Computed values

| Formula | Symmetry | Case | Theory | Remark | Result |
|---|---|---|---|---|---|
| wurtzite GaN | P63mc | Sc on Ga's site next to interstitial N, charge -1, C1 symmetry, local vibrational mode: the 3rd highest of 5 | RPBE at r2SCAN's lattice | the structure may be metastable in r2SCAN; may lie within the host's longitudinal optical band | harmonic vibrational frequency 751 cm⁻¹ |
| hydroxylated (101) face of α-cristobalite SiO₂ with 4.9 OH nm⁻² present as single silanols | - | band of the O-H stretch of OH bonded to Hf (the 2nd highest in wavenumber of 3 such; one mode per cell) at the reacting site after the step O-Hf(NEtMe)(OH)2* + H2O → O-Hf(OH)3* + HNEtMe (earlier: Hf(NEtMe)4 binds at O-H and loses NEtMe as HNEtMe, then H2O replaces the grafted group's NEtMe with OH, releasing HNEtMe (twice)), 1.6 nm² supercell | r2SCAN+rVV10 | such values missed their lab check in r2SCAN+rVV10; the product may have lower forms | harmonic frequency 3854 cm⁻¹; anharmonic wavenumber estimated from a Morse potential 3668 cm⁻¹; harmonic band position after H → D exchange 2807 cm⁻¹ |
| zinc-blende indium phosphide | - | Se–C defect pair (Se_P–C_P), charge 0, Cs symmetry, local vibrational mode: the 2nd highest of 3 | PBEsol at r2SCAN's lattice | - | harmonic wavenumber for a supercell of 64 lattice sites with single-k-point sampling 524 cm⁻¹ |
| adsorbate-free Ge(100) with tilted dimers in a p(2×2) arrangement | - | band of the antisymmetric C-H stretch of CH3 bonded to N (the higher in wavenumber of 2 such; 6 modes per cell) at the reacting site after the step Hf(NEtMe)4 → Hf(NEtMe)3* + NEtMe*, 1.3 nm² supercell | rev-vdW-DF2 | the product may have lower forms | intensity-weighted ⟨ν̃_harm⟩ 2963 cm⁻¹ |
| amorphous HfO2 with 6.7 OH per nm² | - | loss peak (mostly the bend of OH bonded to two Hf) in the infrared difference spectrum (after less before, reacting groups only, field normal to the surface, 20 cm-1 line width) of the step O-HfCl3* + H2O → O-HfCl2(OH)* + HCl (earlier: HfCl4 binds at O-H and loses Cl as HCl), 1.2 nm² cell | r2SCAN+rVV10 | such values missed their lab check in r2SCAN+rVV10; one small patch, and a learned potential made the glass; the product may have lower forms | harmonic frequency 1320 cm⁻¹ |
| 4H-SiC | P63mc | Mg on Si's site next to Ti on Si's site, 4H polytype, charge -2, C1 symmetry, local vibrational mode: the 5th highest of 5, mostly of atoms other than the defect's Mg, in a phonon gap | r2SCAN meta-GGA | its lab check passed, but had no case like this | harmonic vibrational frequency 679 cm⁻¹; harmonic wavenumber ν̃ of the ²⁶Mg-labelled defect (²⁶Mg replacing ²⁴Mg) 678 cm⁻¹; wavenumber ν̃ in the harmonic approximation (C-13 rather than C-12 at a site 2.08 Å away from the defect's Mg) 663 cm⁻¹ |
| adsorbate-free Ru(0001) | - | band of the symmetric stretch of H bonded to Ru and Si (mixed with the antisymmetric stretch of H bonded to Ru and Si; 2 modes per cell) at the reacting site after the step SiH3(NiPr2) → SiH3* + NiPr2*, 1.0 nm² supercell | rev-vdW-DF2 | such values missed their lab check in r2SCAN+rVV10; the product may have lower forms | intensity-weighted ⟨ν̃_harm⟩ 1673 cm⁻¹ |
| Al₂O₃ (amorphous, surface OH: 7.2 nm⁻²) | - | band of the Al-O stretch of OH bonded to Al (one mode per cell) at the reacting site after the step O-H* + HfCl4 → O-HfCl3* + HCl, 1.1 nm² supercell | r2SCAN+rVV10 | such values missed their lab check in r2SCAN+rVV10; one small patch, and a learned potential made the glass; other bonds also changed, which the equation doesn't show; the product may have lower forms | harmonic frequency 886 cm⁻¹; harmonic band position after H → D exchange 862 cm⁻¹ |
| B1 magnesium oxide | - | substitutional C impurity at the O site, charge +4, C3v symmetry, local vibrational mode: the 2nd highest of 2, 2-fold degenerate | PBEsol at r2SCAN's lattice | its lab check passed, but had no case like this | harmonic vibrational frequency 871 cm⁻¹ |
| InGaZnO₄ (amorphous, surface OH: 6.9 nm⁻²) | - | loss peak (mostly the O-H stretch of hydrogen-bonded OH bonded to Ga and In) in the infrared difference spectrum (after less before, reacting groups only, field normal to the surface, 20 cm-1 line width) of the step O-H* + HfCl4 → O-HfCl3* + HCl, 1.2 nm² supercell | r2SCAN+rVV10 | such values missed their lab check in r2SCAN+rVV10; one small patch, and a learned potential made the glass; the product may have lower forms | harmonic frequency 3369 cm⁻¹ |
| adsorbate-free Mo(110) | - | band of the C-H stretch of CH bonded to two C and three Mo (the lower in wavenumber of 2 such; one mode per cell) at the reacting site after the step Pt(MeCp)Me3 → Pt(MeCp)Me2* + Me*, 1.1 nm² supercell | GGA-PBEsol | such values missed their lab check in r2SCAN+rVV10; other bonds also changed, which the equation doesn't show; the product may have lower forms | harmonic frequency 2809 cm⁻¹ |
| β-Si3N4(0001) with 6.0 NH2 and 6.0 NH per nm² | - | band of the skeletal bend at Si bonded to C, N and two O (mixed with the skeletal bend at CH bonded to two C; the 3rd highest in wavenumber of 3 such; one mode per cell) at the reacting site after the step N-H* + SiPh(OMe)3 → N-SiPh(OMe)2* + MeOH, 1.5 nm² cell | GGA-PBEsol | such values missed their lab check in r2SCAN+rVV10; the product may have lower forms; less sure, as it couples to atoms that were held | harmonic frequency 377 cm⁻¹ |
| bare Rh(111) | - | band of the in-plane vibration of H bonded to three Rh (the higher in wavenumber of 2 such; one mode per cell) at the reacting site after the step H2O → OH* + H* (H2O dissociates at a bond to H), 1.0 nm² cell | rev-vdW-DF2 | such values missed their lab check in r2SCAN+rVV10; the product may have lower forms | harmonic frequency 761 cm⁻¹ |